{"compound": "Cd3In2O6", "space_group": "R3m", "system": "P substituting for O (site 3 of 6), 5.56% P", "method": "DFT (r2SCAN)", "net spin magnetization integrated over the cell [μB]": 1, "highest spin moment of any atom [μB]": 0.372}
{"compound": "barium aluminum germanide (BaAl2Ge2)", "space_group": "I4/mmm", "system": "(101) face, 8.1 Å film", "method": "SevenNet-l3i5 (machine-learned potential)", "surface energy per unit area [J m⁻²]": 0.48}